{"compound": "F-Si(111) surface with each top Si atom singly terminated", "system": "etch step (*Si)3SiF + MeOH(g) → (*Si)3Si(OCH3) + HF(g) (MeOH replacing F), in-plane cell area of 1.15 nm²", "method": "HSE06-D3(BJ)//r²SCAN+rVV10 with a CCSD(T) cluster correction", "remark": "r2SCAN+rVV10 missed its lab check on barriers", "E(TS) − E(adsorbed reactants) [eV]": 0.99, "E(TS) − E(separated reactants) [eV]": 0.69, "reverse activation energy relative to the adsorbed products [eV]": 0.76, "maximum energy increase from any state to any later state along the reaction path, counting desorption [eV]": 0.99}
{"compound": "α-cristobalite SiO2(101) at a surface fluorine density of 4.9 nm⁻²", "system": "ligand transfer F* + Si(CH3)3(NMe2) → NMe2* + SiF(CH3)3, which hands NMe2 to a top Si atom (originally bonded to 3 O and 1 F), cell area 1.63 nm²", "method": "rev-vdW-DF2//r²SCAN+rVV10", "remark": "r2SCAN+rVV10 missed its lab check on barriers", "forward activation barrier starting from the adsorbed reactant [eV]": 1.19, "energy of the transition state relative to the isolated reactants [eV]": 0.74, "reverse activation energy from the adsorbed products [eV]": 1.50, "highest overall barrier between any state and a later state, with the desorption step counted [eV]": 1.19}
{"compound": "adsorbate-free Si0.5Ge0.5(001)-(2×1) with its in-plane lattice constrained to that of Si (−2.0%)", "system": "reaction SiH3CH3(g) → SiH2CH3* + H* (dissociative adsorption; SiH2CH3 goes to the Si atom and H to the Ge atom) at the two atoms of one dimer (bare Si and bare Ge), surface supercell of 2.36 nm²", "method": "r²SCAN+rVV10", "remark": "this method missed its lab check on barriers; one random arrangement of the alloy", "surface reaction barrier from the adsorbed reactant, E_act [eV]": 0.52, "apparent activation energy (TS relative to the separated reactants) [eV]": 0.02, "backward reaction barrier [eV]": 1.98, "overall activation energy, largest rise from any state to a later one [eV]": 0.52}
{"compound": "clean (11-20) surface of GaN", "system": "reaction In(CH3)3(g) → In(CH3)2* + CH3* (dissociative adsorption; In(CH3)2 goes to the N atom and CH3 to the Ga atom) at two bonded surface atoms (bare Ga and bare N), surface supercell of 1.14 nm²", "method": "ωB97M-V//r²SCAN+rVV10", "remark": "r2SCAN+rVV10 missed its lab check on barriers; a lower path may exist", "surface reaction barrier from the adsorbed reactant, E_act [eV]": 0.37, "apparent activation energy (TS relative to the separated reactants) [eV]": -1.60, "backward reaction barrier [eV]": 0.60}
{"compound": "Cl-covered Ge(001)-2×1", "system": "reaction H(g) + Cl* → HCl(g) (abstraction by a radical) at a surface Ge atom, surface supercell of 2.56 nm²", "method": "rev-vdW-DF2//r²SCAN+rVV10", "remark": "r2SCAN+rVV10 missed its lab check on barriers", "surface reaction barrier from the adsorbed reactant, E_act [eV]": 0.02, "apparent activation energy (TS relative to the separated reactants) [eV]": -0.05, "reverse activation energy from the adsorbed products [eV]": 1.33, "energetic span δE, max(E_j − E_i) with state j after state i, desorption included [eV]": 0.26}
{"compound": "4H-SiC(000-1) that is otherwise covered with H", "system": "reaction C2H2(g) → C2H2* (addition to dangling bonds; one C atom bonds to the bare site) at a bare C atom, adjacent C-H group, surface supercell of 0.98 nm²", "method": "HSE06-D3(BJ)//r²SCAN+rVV10 with a CCSD(T) cluster correction", "remark": "r2SCAN+rVV10 missed its lab check on barriers", "surface reaction barrier from the adsorbed reactant, E_act [eV]": 0.28, "apparent activation energy (TS relative to the separated reactants) [eV]": 0.03, "backward reaction barrier [eV]": 1.26}
{"compound": "non-crystalline Si3N4 with 4.3 surface NH2 and 4.3 surface NH per square nanometer", "system": "reaction Mo(NMe2)4 → MoC8H24N4* (in which the surface's N-Si bond parts; Mo(NMe2)4 = tetrakis(dimethylamido)molybdenum), supercell area of 1.16 nm²", "method": "optB88-vdW//r²SCAN+rVV10", "remark": "r2SCAN+rVV10 missed its lab check on barriers; a structure isn't fully relaxed; its edge-sharing tetrahedra may be unusually reactive; one patch of a glass that a learned potential made; the adsorbed and transition states count from slightly different forms of the surface; the slab has a lower form", "E_TS − E_IS, with the adsorbed state as initial state (IS) [eV]": 1.52}
{"compound": "OSG (SiCOH) with one methyl group per Si atom (modeled as Si22C22O33H66)", "system": "reaction Si-O + HCl → Si-Cl + H-O of one molecule with one Si-O bond, at the bond giving the lowest saddle point located", "method": "r²SCAN+rVV10", "remark": "barely checked against measurements; the glass is a bond-switching model; probably about 0.2 eV too low, to judge by coupled cluster on molecules", "barrier height from the molecule's lowest-energy configuration adjacent to the bond [eV]": 1.30}